Calculated properties

| crystal | symmetry | case | functional | remark | result | observed |
|---|---|---|---|---|---|---|
| ordered Sn0.5Ge0.5Se | Pmc2_1 | - | HSE06@PBE | - | calculated smallest direct gap 1.396 eV | - |
| SnS2 | I-42d | -1.2% biaxial strain in the (001) plane | PBE | - | static dielectric constant 9.0 | unstrained SnS2 (P-3m1): static permittivity = 6.2 (along c, infrared reflectivity) |
| WMo3Te8 | Pmm2 | +2% uniaxial strain along [001], other dimensions held | rev-vdW-DF2 | doubtful | hole mass (harmonic mean over directions) 1.406 m_e; energy relative to the unstrained cell 3.717 meV/atom | - |
| ordered ScIn0.5Ga0.5O3 | P-6m2 | - | MACE-MPA-0 (machine-learned potential) | - | volume 12.4 Å³ per atom | - |